First-principles data

t-Hf$_{0.5}$Zr$_{0.5}$O$_{2}$ (110) slab in vacuum (P42/nmc, 6 cation layers), indexed on a 3.6 × 3.6 × 5.2 Å cell, Hf and Zr in alternate planes, with 2 H2O taken up on each face per 26 Å² cell by PBEsol on r2SCAN+rVV10 geometries (remark: the same calculation in r2SCAN+rVV10 missed its lab check; the bare film is only metastable; it may have no barrier to the lower form; only metastable) → energy change from the bare film (per H2O taken up, negative if favorable) -1.780 eV
a free-standing (011) film of 8 cation layers cut from polar orthorhombic (Pca21) ZrO2, polar axis c, with 2 × (F⁻ added on the positive face and O replaced by F on the negative face) per 38 Å² cell by r2SCAN on r2SCAN+rVV10 geometries (remark: not checked against measurements; includes the effect of the field from its faces' net charge; the bare film is only metastable; it may have no barrier to the lower form; only metastable) → energy change from the bare film (per pair of charges put on the faces, taking up HF and giving off H2O, negative if favorable) -2.627 eV
free-standing HfO$_{2}$ slab (parent phase: antipolar orthorhombic Pbca, orientation: (001), cation layers: 6), indexed on a 10.0 × 5.2 × 5.0 Å cell, with 2 H2O taken up on each face per 52 Å² cell by PBEsol on r2SCAN+rVV10 geometries (remark: the same calculation in r2SCAN+rVV10 missed its lab check; the bare film is only metastable) → energy change from the bare film (per H2O taken up, negative if favorable) -1.701 eV